Computed values

Formula	Case	Method	Remark	Mean abs(C_Q) of ⁶⁷Zn for 19 sites with Zn as that atom [MHz]	Minimum magnitude of the ⁶⁷Zn quadrupolar coupling constant C_Q over 19 sites where that atom is Zn [MHz]	Largest absolute ⁶⁷Zn quadrupole coupling constant C_Q among 19 sites occupied by Zn [MHz]	Variability (1 SD) in the magnitude of the ⁶⁷Zn QCC (C_Q) across 19 Zn-occupied sites [MHz]	Size of the quadrupole coupling C_Q of ⁶⁷Zn (mean over the 3 sites where it's bonded to 2 O and 1 H) [MHz]	Size of the quadrupole coupling C_Q of ⁶⁷Zn (mean over the 12 sites where it's bonded to 3 O) [MHz]
a-InGaZnO4	metal with a share of the trapped electrons at an O vacancy holding one H (charge -1; with two electrons trapped on metals)	r2SCAN meta-GGA	such values missed their lab check; a learned potential made the glass; some sites may ionize in a larger cell; some sites include a lasting rearrangement of the glass; most sites are probably less stable than at charge +1	21.7	9.0	48.1	10.3	29.5	20.0